First-principles data

Nb2B3Br15 (P3)
functional: r²SCAN+D4
density: 3.23 g/cm³
energy above competing phases: 71 meV/atom